Calculated properties

The reaction Mo(CO)6 → Mo(CO)5* + CO* at a full inhibitor layer of butanal (bound by butanal → C4H7O* + ½ H2; 5.6 per nm²), less one molecule per cell, on clean TiN(100) (in-plane cell area 1.78 nm², pressure of the gas 10 Pa) was studied in transition-state theory on optB88-vdW//r2SCAN+rVV10 (remark: not checked against measurements; other bonds change too; the inhibitors move aside, over an unknown barrier; the product can fall back, so it assumes a further step that takes 1 s; with estimated vibrations), where its log10 of the net turnover frequency in s⁻¹ at 150 °C, neglecting competing reactions equals -21.3, its log10 of the net turnover frequency in s⁻¹ at 250 °C, neglecting competing reactions equals -20.2 and its log10 of the net turnover frequency in s⁻¹ at 350 °C, neglecting competing reactions equals -19.5.

The reaction MoO2Cl* + H2 → MoHO2* + HCl on wurtzite CoO(0001) with 5.7 bridging OH per nm² (a model of cobalt's native oxide), carrying the product of MoO2Cl2 → MoO2Cl* + Cl* (in-plane cell area 1.40 nm², pressure of the gas 10 Pa) was studied in transition-state theory on optB88-vdW//r2SCAN+rVV10 (remark: not checked against measurements; this method nearly closes the oxide's gap), where its k$_{B}$ T² d ln k/dT for the reaction from the adsorbed state at 250 °C equals 1.28 eV, its log k (base 10, k in s⁻¹) for the surface reaction from the adsorbed state at 250 °C equals -2.1, its base-10 logarithm of the reverse rate coefficient in s⁻¹ at 250 °C equals 10.9 and its log10 of the reactive uptake coefficient at 250 °C equals -15.0.

Within optB88-vdW//r2SCAN+rVV10, a full inhibitor layer of (dimethylamino)trimethylsilane (bound by SiMe3(NMe2) → SiC5H14N* + ½ H2) on bare TaN(100) (cubic, distorted) (surface cell area 1.54 nm², 1.9 molecules nm⁻²) (remark: r2SCAN+rVV10 missed its lab check on layers' densities and losses; its electronic state is in doubt) is found to have a mean ΔE$_{rxn}$ per molecule of -1.67 eV.

Within HSE06-D3(BJ)//r2SCAN+rVV10, the reaction O-H* + TiCl4 → O-TiCl3* + HCl at a full inhibitor layer of acetylacetone (enol) (bound by Hacac + OH* → C5H7O2* + H2O; 2.0 per nm²) on amorphous TiO2 with 4.1 OH per nm² (1.46 nm² cell) (remark: not checked against measurements; one patch of a glass that a learned potential made) is found to have an overall energy change of reaction from isolated reactants to isolated products of -0.48 eV.

Within transition-state theory on rev-vdW-DF2//r2SCAN+rVV10, the reaction [C2H3O2]* + Ru(PhEt)(Et-chd) → [C2H3O2]Ru(PhEt)* + Et-chd (Ru(PhEt)(Et-chd) = (1-ethyl-1,4-cyclohexadiene)(ethylbenzene)ruthenium) at a full inhibitor layer of acetic acid (bound by AcOH → C2H3O2* + ½ H2; 6.7 per nm²), less one molecule per cell, on clean (111) surface of copper (in-plane cell area 1.48 nm², pressure of the gas 10 Pa) (remark: not checked against measurements; from a constrained structure, not a true saddle; the products lie above the transition state; with estimated vibrations) is found to have a log10 of the net turnover frequency in s⁻¹ at 150 °C, neglecting competing reactions of -15.8, a log10 of the net turnover frequency in s⁻¹ at 250 °C, neglecting competing reactions of -12.0 and a log10 of the net turnover frequency in s⁻¹ at 350 °C, neglecting competing reactions of -9.4.

Within transition-state theory on optB88-vdW//r2SCAN+rVV10, HfCl4 adsorbed on a full inhibitor layer of butylsilane (bound by SiH3(nBu) → SiC4H11* + ½ H2; 4.7 per nm²) on clean (110) surface of tungsten (in-plane cell area 1.48 nm², pressure of the gas 10 Pa) (remark: not checked against measurements; with estimated vibrations) is found to have a log10(θ) at adsorption-desorption equilibrium for the intact molecule, 250 °C, reactions ignored of -8.8.

Within transition-state theory on rev-vdW-DF2//r2SCAN+rVV10, the reaction O-[C3H9Si]* + GaCl3 → O-GaCl2* + [C3H9Si]Cl at a full inhibitor layer of (dimethylamino)trimethylsilane (bound by SiMe3(NMe2) + H* → SiC3H9* + C2H7N; 2.8 per nm²), less one molecule per cell, on amorphous SiO2 with 4.1 OH per nm² (1.45 nm² cell, gas at 10 Pa) (remark: not checked against measurements; one patch of a glass that a learned potential made; the slab has a lower form; with estimated vibrations) is found to have a log10 of the net turnover frequency in s⁻¹ at 150 °C, neglecting competing reactions of -9.1, a log10 of the net turnover frequency in s⁻¹ at 250 °C, neglecting competing reactions of -7.5 and a log10 of the net turnover frequency in s⁻¹ at 350 °C, neglecting competing reactions of -6.4.

Within transition-state theory on rev-vdW-DF2//r2SCAN+rVV10, the reaction RuEt(CO)2* + H2 → RuH(CO)2* + C2H6 on amorphous HfO2 with 6.7 OH per nm², carrying the product of O-H* + RuCpEt(CO)2 → O-RuEt(CO)2* + CpH (in-plane cell area 1.19 nm², pressure of the gas 10 Pa) (remark: not checked against measurements; one patch of a glass that a learned potential made; the precursor's own reaction is doubtful) is found to have a base-10 logarithm of the reverse rate coefficient in s⁻¹ at 250 °C of 3.5 and a log10 of the reactive uptake coefficient at 250 °C of -7.6.

Within transition-state theory on HSE06-D3(BJ)//r2SCAN+rVV10, the reaction O-H* + HfCp2Cl2 → O-Hf(C5H5)Cl2* + CpH (HfCp2Cl2 = dichlorobis(cyclopentadienyl)hafnium) on hydroxylated monoclinic ZrO2(-111), with 4.5 bridging OH per nm² (1.33 nm² cell, gas at 10 Pa) (remark: r2SCAN+rVV10 missed its lab check on sticking probabilities; a higher saddle may lie on the way; a lower path may exist; other bonds change too) is found to have a base-10 logarithm of the reverse rate coefficient in s⁻¹ at 250 °C of 9.3.

The initial uptake of MoO2Cl2 with no inhibitor on Si0.5Ge0.5(100), with OH on each dimer's Si and H on its Ge, on alternate sides of the row versus amorphous HfO2 with 6.7 OH per nm² (precursor gas at 10 Pa) was studied in transition-state theory on HSE06-D3(BJ)//r2SCAN+rVV10 (no better than guessing on published processes) (remark: r2SCAN+rVV10 missed its lab check on sticking probabilities; first steps on ideal surfaces, not a film's selectivity; one patch of a glass that a learned potential made; this approach missed its lab check on selectivity; uptake on hydroxylated SiGe may be too low), where its log10 uptake-rate selectivity of hydroxylated SiGe over HfO$_{2}$ at 250 °C equals -1.4, its log10 uptake-rate selectivity of hydroxylated SiGe over HfO$_{2}$ at 400 °C equals -2.2 and its log10 uptake-rate selectivity of hydroxylated SiGe over HfO$_{2}$ at 550 °C equals -2.6.

Within transition-state theory on optB88-vdW//r2SCAN+rVV10, the reaction [C4H9S]* + Al(iBu)3 → iBu* + [C4H9S]Al(iBu)2 (Al(iBu)3 = triisobutylaluminium) at a full inhibitor layer of butanethiol (bound by BuSH → C4H9S* + ½ H2; 5.9 per nm²) on bare Mo(110) (1.54 nm² cell, gas at 10 Pa) (remark: not checked against measurements; an inhibitor lifts off the surface, over an unknown barrier; from a constrained structure, not a true saddle; with estimated vibrations) is found to have a log k (base 10, k in s⁻¹) for the surface reaction from the adsorbed state at 250 °C of -46.3.

The reaction N-H* + Hf(NMe2)4 → N-Hf(NMe2)3* + HNMe2 (Hf(NMe2)4 = tetrakis(dimethylamido)hafnium) at a full inhibitor layer of phenol (bound by phenol → C6H5O* + H*; 1.7 per nm²) on amorphous Si3N4 with 4.3 NH2 and 4.3 NH per nm² (1.16 nm² cell, gas at 10 Pa) was studied in transition-state theory on r2SCAN+rVV10 (remark: not checked against measurements; its edge-sharing tetrahedra may be unusually reactive; one patch of a glass that a learned potential made; the slab has a lower form; with estimated vibrations), where its log10 of the net turnover frequency in s⁻¹ at 150 °C, neglecting competing reactions equals -1.4, its log10 of the net turnover frequency in s⁻¹ at 250 °C, neglecting competing reactions equals -2.1 and its log10 of the net turnover frequency in s⁻¹ at 350 °C, neglecting competing reactions equals -2.5.

The reaction O-H* + MoO2Cl2 → O-MoO2Cl* + HCl on Si$_{0.5}$Ge$_{0.5}$(100) terminated with OH on the Si atom and H on the Ge atom of every dimer, on alternate sides of the row (supercell area of 1.22 nm²) was studied in HSE06-D3(BJ)//r2SCAN+rVV10 with a ωB97M-V cluster correction (remark: not checked against measurements; one random arrangement of the alloy), where its final-state energy with products adsorbed, relative to reactants at infinite separation equals -0.67 eV, its overall energy change of reaction from isolated reactants to isolated products equals -0.58 eV and its energy of desorption of the volatile product equals 0.09 eV.

Within r2SCAN+rVV10, the reaction HfCl4 → HfCl3* + Cl* at a full inhibitor layer of 3-hexyne (bound by hexyne → C6H10*; 0.6 per nm²) on disordered RuO2 layer on Ru(0001), with 3.8 OH per nm² (a model of ruthenium's native oxide) (1.57 nm² cell) (remark: not checked against measurements; one patch of a glass that a learned potential made) is found to have a ΔE‡ relative to the separated reactants of -2.25 eV, an E$_{TS}$ − E$_{IS}$, with the adsorbed state as initial state (IS) of 0.55 eV, a ΔE‡ shift of the TS level by the inhibitor (inhibited − uninhibited, best site on each) of -0.05 eV and a final-state energy with products adsorbed, relative to reactants at infinite separation of -2.26 eV.

The reaction [C4H12NSi]* + Ru(tmm)(CO)3 → [C4H12NSi]Ru(tmm)(CO)2* + CO (Ru(tmm)(CO)3 = tricarbonyl(trimethylenemethane)ruthenium) at a full inhibitor layer of bis(dimethylamino)dimethylsilane (bound by SiMe2(NMe2)2 + H* → SiC4H12N* + C2H7N; 2.0 per nm²), less one molecule per cell, on amorphous MoO3 with 4.1 OH per nm² (a model of molybdenum's native oxide) (1.46 nm² cell) was studied in rev-vdW-DF2//r2SCAN+rVV10 (remark: not checked against measurements; one patch of a glass that a learned potential made), where its final-state energy with products adsorbed, relative to reactants at infinite separation equals 0.63 eV and its overall energy change of reaction from isolated reactants to isolated products equals 0.80 eV.

The reaction Ru(tmm)(CO)3 → C7H5O3Ru* + H* (by C-H scission; Ru(tmm)(CO)3 = tricarbonyl(trimethylenemethane)ruthenium) at a full inhibitor layer of acetone (bound by acetone → C3H5O* + ½ H2; 4.4 per nm²), less one molecule per cell, on clean (0001) surface of ruthenium (supercell area of 1.57 nm²) was studied in rev-vdW-DF2//r2SCAN+rVV10 (remark: not checked against measurements; no path to this product was searched; the inhibitors move aside, over an unknown barrier), where its final-state energy with products adsorbed, relative to reactants at infinite separation equals -2.22 eV.

The reaction [C2H3O2]* + MoO2(acac)2 → acac* + [C2H3O2]MoO2(acac)* (MoO2(acac)2 = bis(acetylacetonato)dioxomolybdenum) at a full inhibitor layer of acetic acid (bound by AcOH + OH* → C2H3O2* + H2O; 5.4 per nm²) on amorphous Al$_{2}$O$_{3}$ with 7.2×10¹⁴ OH/cm² (supercell area of 1.11 nm²) was studied in optB88-vdW//r2SCAN+rVV10 (remark: not checked against measurements; a higher saddle may lie on the way; from a constrained structure, not a true saddle; one patch of a glass that a learned potential made; the reference layer relaxed to a lower form; the slab has a lower form), where its ΔE‡ relative to the separated reactants equals 1.60 eV.

The reaction [C4H9S]* + Hf(NMe2)4 → NMe2* + [C4H9S]Hf(NMe2)3 (Hf(NMe2)4 = tetrakis(dimethylamido)hafnium) at a full inhibitor layer of butanethiol (bound by BuSH + NH2* → C4H9S* + NH3; 3.4 per nm²) on (NH$_{2}$ + H)/Si(100)-(2×1) (1 NH$_{2}$ and 1 H per dimer, all NH$_{2}$ on the same side of the row) (supercell area of 1.18 nm²) was studied in rev-vdW-DF2//r2SCAN+rVV10 (remark: not checked against measurements), where its ΔE‡ relative to the separated reactants equals 1.62 eV, its E$_{TS}$ − E$_{IS}$, with the adsorbed state as initial state (IS) equals 2.22 eV, its final-state energy with products adsorbed, relative to reactants at infinite separation equals -0.89 eV and its overall energy change of reaction from isolated reactants to isolated products equals 0.03 eV.

The reaction MoO2(acac)* + H2 → MoHO2* + Hacac on Cu2O(100) with 5.6 bridging OH per nm² (a model of copper's native oxide), carrying the product of O-H* + MoO2(acac)2 → O-MoO2(acac)* + Hacac (in-plane cell area 1.43 nm², pressure of the gas 10 Pa) was studied in transition-state theory on r2SCAN+rVV10 (remark: not checked against measurements; the precursor's own reaction is doubtful), where its log10 of the net turnover frequency in s⁻¹ at 150 °C, neglecting competing reactions equals -10.8, its log10 of the net turnover frequency in s⁻¹ at 250 °C, neglecting competing reactions equals -8.0, its log10 of the net turnover frequency in s⁻¹ at 350 °C, neglecting competing reactions equals -6.2 and its log10 of the net turnover frequency in s⁻¹ at 450 °C, neglecting competing reactions equals -4.9.

Within rev-vdW-DF2//r2SCAN+rVV10, the reaction MoCl5 → MoCl4* + Cl* at a full inhibitor layer of (dimethylamino)trimethylsilane (bound by SiMe3(NMe2) + H* → SiC3H9* + C2H7N; 2.8 per nm²) on hydroxylated wurtzite ZnO(0001) (5.6 bridging OH/nm²) (supercell area of 1.44 nm²) (remark: not checked against measurements; in the adsorbed product the ligand only bridges to the surface; the polar slab has an unscreened field) is found to have a final-state energy with products adsorbed, relative to reactants at infinite separation of 0.00 eV.

The reaction Ge-H* + B2H6 → Ge-B2H5* + H2 on H-terminated Ge(100)-(2×1), one H per surface dimer atom (in-plane cell area 1.28 nm², pressure of the gas 10 Pa) was studied in transition-state theory on ωB97M-V//r2SCAN+rVV10 (remark: not checked against measurements; other bonds change too), where its log10(k$_{des}$/s⁻¹) of the gaseous product at 250 °C equals 12.2.

Within transition-state theory on rev-vdW-DF2//r2SCAN+rVV10, the reaction HfCl4 → HfCl3* + Cl* at a full inhibitor layer of aniline (bound by aniline + OH* → C6H6N* + H2O; 3.3 per nm²) on hydroxylated (0001) surface of hexagonal La$_{2}$O$_{3}$ with 10.0 OH groups per nm² (in-plane cell area 1.20 nm², pressure of the gas 10 Pa) (remark: not checked against measurements; a surface atom is drawn up, over an unknown barrier; from a constrained structure, not a true saddle; other bonds change too; the product can fall back, so it assumes a further step that takes 1 s; the slab has a lower form; the surface has many forms, and lower ones may exist; the top may be a constrained point on the way into the layer; with estimated vibrations) is found to have a log10 of the net turnover frequency in s⁻¹ at 150 °C, neglecting competing reactions of -5.3, a log10 of the net turnover frequency in s⁻¹ at 250 °C, neglecting competing reactions of -5.2 and a log10 of the net turnover frequency in s⁻¹ at 350 °C, neglecting competing reactions of -6.5.